{"compound": "Sc6InS4", "space_group": "#63", "method": "r²SCAN", "electron–phonon mass-enhancement parameter λ": 0.38, "share of the total EPC constant due to the three lowest-frequency phonon branches [%]": 16, "superconducting critical temperature Tc [K]": 0.19, "anisotropic Tc [K]": 0.24, "Tc^McMillan [K]": 0.22, "Tc (Allen-Dynes) [K]": 0.23}